wurtzite AlN [P63mc], Sb on N's site, charge +3, spin 3/2, about C3v symmetry, nucleus: Sb with 4 Al at 2.54 to 2.55 Å, part of the defect and with the most spin
functional: r2SCAN on HSE06 geometries
remark: the ground state is unsure; the isotropic part lacks core polarization; in a test radical the isotropic part was over 25% off the all-electron value
isotropic ¹²¹Sb hyperfine coupling constant: -175 MHz
axial hyperfine parameter b of ¹²¹Sb (A∥ = A_iso + 2b): -9.07 MHz